Within PBEsol, Ga(Fe) in a sheet of FeI2 (ferrous iodide) (with 25% gallium and +0.5% equibiaxial strain in the sheet plane) (remark: not the ground state; doubtful: the average over energy may be far from the value at the Fermi level itself, and can even change the other way) is found to have a N(E) within ~0.4 eV of E_F of 0.847 states/eV per atom.
TaWMoP3 (P3m1, #156) was studied in PBEsol, where its a-axis length equals 3.231 angstrom, its unit-cell parameter c equals 9.687 angstrom, its theoretical density equals 10.50 g/cm3, its mean nearest-neighbor separation equals 2.456 angstrom and its smallest interatomic separation equals 2.440 angstrom.
The (110) surface of HfTiSi4 (F222) (8.5 Å film) was studied in PBEsol, where its mean nearest-neighbor separation equals 2.531 angstrom, its film thickness t from the outermost nuclear positions equals 7.560 angstrom and its smallest interatomic separation equals 2.464 angstrom.
Within PBE+D3(BJ), Ga(Ti) in TiSnS4 (C2/m, #12) (25% Ga-doped) (remark: doubtful) is found to have a N(E) within ~0.4 eV of E_F of 0.303 states/eV per atom.
N(C)^0 in Ti2ZrCN2 (I4mm, #107) (30-atom cell, μ_i = μ_i(pure element)) was studied in PET-MAD-S 1.6 (machine-learned potential), where its formation enthalpy equals -1.63 eV.
Sn3PbGe4Si4 (P1, #1) was studied in PBEsol, where its theoretical density equals 5.230 g/cm3, its mean nearest-neighbor separation equals 2.475 angstrom, its a-axis length equals 7.228 angstrom, its unit-cell parameter b equals 7.243 angstrom, its unit-cell parameter c equals 7.264 angstrom and its average distance between Sn and its 4 nearest neighbours equals 2.714 angstrom.
ScRuP (P-62m, #189) was studied in PBE, where its N(E) within ~0.4 eV of E_F equals 0.377 states/eV per atom.
The (010) surface of ordered W0.5Mo0.5 (Cmmm, #65) (11.1 Å thick film) was studied in PBE, where its work function φ equals 4.61 eV.
novgorodovaite (CaCH2O3Cl) was studied in PBEsol, where its calculated maximum gap around the Fermi energy equals 3.475 eV and its calculated HOMO-LUMO gap equals 3.475 eV.
Within PBEsol, the (100) surface of ordered ZnS0.8Te0.2 (I-4m2, #119) (3.9 Å thick film) (remark: doubtful: the cells may differ in a second way, such as a distortion that only some of them made, so their differences needn't come from the stated change) is found to have an IP of 4.93 eV.
Within optB88-vdW, Sb(Ta) in TaWO4 (P-6m2, #187) (1 in every 4 substituted) (remark: doubtful: it includes the strain energy of another functional's geometry) is found to have a substitution energy of 6.77 eV.
Sr2H3I (P-3m1, #164) was studied in LDA, where its calculated E_g^dir equals 2.322 eV.
Zr(Ta) in Hf2TaWC3 (R3m, #160) (1 in every 4 substituted) was studied in PBE, where its substitution energy equals -0.29 eV.
Within MACE-MPA-0 (machine-learned potential), Sb(W) in W2MoN3 (P-6m2, #187) (1 in every 8 substituted) is found to have a substitution energy of 4.77 eV.
O(N) (site 1 of 2) in β-silicon nitride (1 in every 16 substituted) was studied in PBE+D3(BJ), where its substitution energy equals 1.23 eV.
Within PBEsol, BaSn (Cmcm, #63) is found to have a N(E) within ~0.2 eV of E_F of 0.414 states/eV per atom.
The (010) surface of Zn2CdHg3Te6 (Cm, #8) (6.7 Å thick film) was studied in HSE06, where its calculated E_g^dir equals 2.299 eV.
A 2D sheet of Cr2I2ClBr3 was studied in LDA (remark: doubtful), where its electron affinity (EA) equals 4.95 eV.
Within vdW-DF-C09, a neutral P vacancy in Al4SbPAs2 (Pm) (32-atom cell, from the pure elements) (remark: doubtful: it includes the strain energy of another functional's geometry) is found to have a formation enthalpy of 4.07 eV.
Cd3Mn2ZnO6 (Cm, #8) was studied in PBE, where its theoretical density equals 5.629 g/cm3, its mean nearest-neighbor separation equals 2.069 angstrom, its a-axis length equals 12.77 angstrom, its unit-cell parameter b equals 3.480 angstrom, its unit-cell parameter c equals 8.352 angstrom and its conventional unit cell angle β equals 104.8 degrees.
Within PBE, PtAlGa (F-43m, #216) is found to have a maximum zone-centre vibrational frequency of the computational cell of 267.1 cm-1.
Within LDA, Co(Pt)^0 (next to 2 Co, 2 Pt and 6 Si) in CoPt2NiSi4 (Pm, #6) (32-atom cell, μ_i = μ_i(pure element)) (remark: doubtful: it includes the strain energy of another functional's geometry) is found to have a formation enthalpy of 0.48 eV.
Within rVV10, PtSe2O5 (C2/c, #15) is found to have an incompressibility of 28 GPa.
K2PtSi2 (P-3m1) was studied in PET-OMat-S (machine-learned potential), where its ΔE_f equals -0.04 eV/atom.